hexagonal La5ZnPb3 [P6_3/mcm], +1.6% equibiaxial strain in (0001); r²SCAN+rVV10; average volume per atom 32.4 Å3/atom
orthorhombic Ag3BiSe4 [Pmm2]; WC; N(E) within ~0.4 eV of EF 0.676 states/eV per atom
triclinic C48H20Cl4 [P-1]; HSE06+D3(BJ) (remark: doubtful: it includes the strain energy of another functional's geometry); ΔEf 0.02 eV per atom
trigonal InAl2P2As [P3m1]; r²SCAN; average volume per atom 22.9 Å3/atom